First-principles data

| formula | functional | remark | result |
|---|---|---|---|
| B1 LiF (100)/matlockite-type NdOCl (001) stack | r²SCAN+rVV10 with HSE06 band edges | 4f levels left out | valence band offset ΔEv (positive if lower in NdOCl) -1.56 eV; conduction band offset ΔEc (positive if lower in NdOCl) 4.35 eV |
| tetragonal WO3 (001)/orthorhombic MoO3 (100) stack | r²SCAN+rVV10 with HSE06 band edges | - | valence band offset ΔEv (positive if lower in MoO3) 0.770 eV; conduction band offset ΔEc (positive if lower in MoO3) -0.769 eV |
| tetragonal ScPO4 (100)/cubic Si (111) stack | r²SCAN+rVV10 with HSE06 band edges | - | valence band offset ΔEv (positive if lower in Si) -4.89 eV; conduction band offset ΔEc (positive if lower in Si) 0.704 eV |
| Fm-3m LiI(100) on P63/mmc BaAgSb(10-10) | r²SCAN+rVV10 with HSE06 band edges | - | valence band offset ΔEv (positive if lower in BaAgSb) -2.99 eV; conduction band offset ΔEc (positive if lower in BaAgSb) 1.62 eV |
| trigonal B2O3 (01-11)/tetragonal PbTiO3 (210) stack | r²SCAN+rVV10 with HSE06 band edges | - | valence band offset ΔEv (positive if lower in PbTiO3) -1.62 eV; conduction band offset ΔEc (positive if lower in PbTiO3) 4.04 eV |
| hexagonal AlN (10-10)/hexagonal BeO (10-10) stack | r²SCAN+rVV10 with HSE06 band edges | - | valence band offset ΔEv (positive if lower in BeO) 1.82 eV; conduction band offset ΔEc (positive if lower in BeO) -2.14 eV |
| rhombohedral Al2O3 (01-12)/tetragonal K2PtCl4 (001) stack | r²SCAN+rVV10 with HSE06 band edges | - | valence band offset ΔEv (positive if lower in K2PtCl4) -0.480 eV; conduction band offset ΔEc (positive if lower in K2PtCl4) 4.65 eV |
| Fm-3m SrO(100) on Pbcn BiVO4(010) | r²SCAN+rVV10 with HSE06 band edges | - | valence band offset ΔEv (positive if lower in BiVO4) 2.43 eV; conduction band offset ΔEc (positive if lower in BiVO4) 3.65 eV |
| trigonal MgCl2 (0001)/hexagonal LaBr3 (10-11) stack | r²SCAN+rVV10 with HSE06 band edges | - | valence band offset ΔEv (positive if lower in LaBr3) -1.24 eV; conduction band offset ΔEc (positive if lower in LaBr3) 1.36 eV |
| hexagonal ZnO (11-20)/rhombohedral ZnSnF6 (01-12) stack | r²SCAN+rVV10 with HSE06 band edges | - | valence band offset ΔEv (positive if lower in ZnSnF6) 2.21 eV; conduction band offset ΔEc (positive if lower in ZnSnF6) -1.59 eV |
| P42/mnm GeO2(100) on Fd-3m Si(100), fit 2 | r²SCAN+rVV10 with HSE06 band edges | - | valence band offset ΔEv (positive if lower in Si) -3.41 eV; conduction band offset ΔEc (positive if lower in Si) -0.779 eV |
| cubic MgS (100)/rhombohedral GeTe (11-20) stack | r²SCAN+rVV10 with HSE06 band edges | - | valence band offset ΔEv (positive if lower in GeTe) -1.33 eV; conduction band offset ΔEc (positive if lower in GeTe) 1.80 eV |
| cubic NaCl (100)/PbFCl-type LaSF (001) stack | r²SCAN+rVV10 with HSE06 band edges | - | valence band offset ΔEv (positive if lower in LaSF) -2.07 eV; conduction band offset ΔEc (positive if lower in LaSF) 2.26 eV |
| monoclinic Gd3BiO3 (100)/cubic PbTe (110) stack | r²SCAN+rVV10 with HSE06 band edges | 4f levels left out | valence band offset ΔEv (positive if lower in PbTe) 1.41 eV; conduction band offset ΔEc (positive if lower in PbTe) 1.65 eV |
| orthorhombic BaSiN2 (010)/monoclinic La2Si2O7 (011) stack | r²SCAN+rVV10 with HSE06 band edges | - | valence band offset ΔEv (positive if lower in La2Si2O7) 2.42 eV; conduction band offset ΔEc (positive if lower in La2Si2O7) -0.390 eV |
| P42/mnm MgF2(101) on Fdd2 PtF4(100), fit 2 | r²SCAN+rVV10 with HSE06 band edges | - | valence band offset ΔEv (positive if lower in PtF4) -1.95 eV; conduction band offset ΔEc (positive if lower in PtF4) 4.38 eV |